In2Mg6Sr (space group P4/mmm, no. 123) was studied in DFT-r2SCAN, where its density of states within about 0.4 eV of the Fermi level equals 0.386 states/eV per atom and its highest zone-centre vibration of the computed cell equals 246.2 cm⁻¹.

Within AM05, CdF6Hf (space group Fm-3m, no. 225) is found to have a calculated band gap of 6.0 eV.

Within DFT-PBEsol, CsNa2Bi (space group Pmmn) (-1.5% uniaxial strain along [010], other dimensions held) (remark: doubtful: the gap is so narrow that the bands may be crossed or inverted) is found to have a calculated smallest direct gap of 0.098 eV.

CeIr (space group P6_3/mmc, no. 194) was studied in DFT-r2SCAN (remark: without LO-TO splitting), where its highest zone-center phonon equals 170 cm-1.